Simulation summary

Crystal, Symmetry, System, Theory, Remark, Result
Co2WSi2, I4/mmm, "(100) surface, 3.5 Å film", HSE06, doubtful, work function 4.68 eV
ErPdCu4, F-43m, "Ni substituting for Pd, 1 in 4", PBEsol, "doubtful: the cells may be in different spin or electronic states, so their differences needn't come from the stated change", substitution energy 0.55 eV
Au3Cu2, No. 12, "(001) surface plane, thickness t = 13.4 Å", r2SCAN, -, ⟨dNN⟩ 2.624 Å; geometric slab thickness excluding atomic radii 12.09 Å; smallest interatomic separation 2.561 Å
Ba3In2Ge2, No. 71, "(100) surface plane, thickness t = 11.2 Å", r2SCAN+SOC, -, work function 3.15 eV
CoPd3Ni3, No. 44, -, r2SCAN, -, density of states within about 0.2 eV of the Fermi energy 1.008 states/eV per atom; spin polarization around the Fermi energy -75.95 %; max. atomic spin moment ms 2.102 μ_B
MnNi2, No. 141, -, PBEsol, -, lattice constant a 3.502 Å; lattice constant c 21.55 Å; mass density 8.662 g/cm³; ⟨dNN⟩ 2.462 Å; smallest interatomic separation 2.455 Å
LaFI2, No. 194, -, BLYP+D3(BJ), -, elastic modulus C13 16.01 GPa; elastic modulus C33 46.73 GPa; elastic modulus C44 16.00 GPa; Voigt-Reuss-Hill Poisson ratio ν_VRH 0.272
Mg2LaAg, No. 216, "neutral Mg-site vacancy (VMg) (next to 4 Ag and 4 Mg), 64-atom simulation cell, with respect to the elemental phases", r2SCAN+SOC, doubtful: it includes the strain energy of another functional's geometry, formation energy E_f 1.66 eV
Sc6Co3AsP2, No. 5, -, PBEsol+DMFT, -, calculated energy band gap 0.00 eV
VTaO4, No. 13, -, r2SCAN+D3(BJ), -, max. atomic spin moment ms 1.628 μ_B
BaAg2BSe4, No. 121, "(100) surface plane, thickness t = 10.2 Å", LDA, doubtful: it includes the strain energy of another functional's geometry, surface energy 0.56 J/m2
ScInGaN3, No. 164, "substitutional Ti impurity at the Sc site (TiSc), site fraction 1/8", PBEsol, -, substitution energy 1.31 eV
Sc4AsTe3, No. 65, "substitutional Sb impurity at the As site (SbAs), site fraction 1/4", LDA, doubtful: it includes the strain energy of another functional's geometry, substitution energy 1.05 eV
SrLaAu3, Cmcm, "(001) surface, 4.6 Å film", HSE06, -, density of states within about 0.2 eV of the Fermi energy 0.517 states/eV per atom
Hf3Zr2TiN6, No. 164, "substitutional B impurity at the N site (BN) (site 3 of 3), site fraction 1/24", PBEsol, doubtful, substitution energy 2.35 eV
Ti6Al2O, P-3m1, "(0001) surface, 9.3 Å film", GAM, doubtful: it includes the strain energy of another functional's geometry, surface energy 2.77 J/m2
Au2Ga2Sn, No. 194, "(0001) surface plane, thickness t = 19.1 Å", HISS, doubtful, density of states within about 0.2 eV of the Fermi energy 0.276 states/eV per atom
La5RuTe4, -, "(001) film, about 10 Å thick (on the ordered crystal's own axes)", TM, -, density of states within about 0.2 eV of the Fermi energy 0.855 states/eV per atom
BaHfV2O8, No. 164, "substitutional Nb impurity at the vanadium site (Nb_V), site fraction 1/6", MS0, -, calculated width of the largest electronic gap close to EF 3.643 eV; calculated HOMO-LUMO gap 3.643 eV
Ga2AlNP2, No. 119, -, AM05, doubtful: it includes the strain energy of another functional's geometry, ΔHf -0.34 eV atom⁻¹
Sc2ZrIn, No. 119, "(100) surface plane, thickness t = 4.3 Å", PBEsol, -, surface energy 1.35 J/m2
Sc5Ru4Rh, No. 123, -, HSE06, doubtful: it includes the strain energy of another functional's geometry, ΔHf -0.83 eV atom⁻¹
barium hexafluoroplumbate (BaPbF6), No. 166, "substitutional O impurity at the F site (OF), doped with 4.17% oxygen", PBE0-1/3, -, calculated width of the largest electronic gap close to EF 6.085 eV; calculated HOMO-LUMO gap 6.085 eV; total spin magnetic moment of the cell 1 μ_B; max. atomic spin moment ms 0.917 μ_B
K2HF, R-3m, -, HSE06, -, calculated width of the largest electronic gap close to EF 4.728 eV; calculated HOMO-LUMO gap 4.728 eV
Sr2ZnNAs, No. 11, -, PBEsol, -, "calculated direct gap Eg,dir 0.770 eV"
FePt5Zn4, P4/mmm, -, MACE-MPA-0 (machine-learned potential), -, elastic modulus C44 81.48 GPa; Voigt-Reuss-Hill Poisson ratio ν_VRH 0.329; polycrystalline P-wave velocity 4.307 km/s; transverse acoustic velocity vT in polycrystalline form 2.173 km/s; Debye temperature derived from elastic moduli 297.8 K
Co2PtPd, No. 129, "(100) surface plane, thickness t = 8.0 Å", GAM, -, work function 4.80 eV
Ta6VRu, No. 139, "substitutional Cu impurity at the Ru site (Cu_Ru), site fraction 1/4", r2SCAN, -, density of states within about 0.4 eV of the Fermi energy 0.965 states/eV per atom
PbSn5Te6, C2/m, "(010) surface, 20.1 Å film", SCAN, doubtful: it includes the strain energy of another functional's geometry, surface energy 0.31 J/m2
Tl2Cr2PbO8, No. 166, "substitutional Co impurity at the Cr site (CoCr), site fraction 1/4", r2SCAN, -, "lattice constant a 5.716 Å; lattice constant c 21.59 Å; doped-site bond distance d_avg, averaged over the 4 nearest neighbours 1.652 Å; relative change in volume per atom -1.683 %"
Co3PtPd, R3m, -, r2SCAN, -, incompressibility 217 GPa
Ag3Cu, No. 123, "(110) surface plane, thickness t = 6.0 Å", PBEsol, doubtful, density of states within about 0.2 eV of the Fermi energy 0.393 states/eV per atom